* BaCHF2 [P-1, no. 2]: r²SCAN+rVV10 average volume per atom 14.4 Å³/atom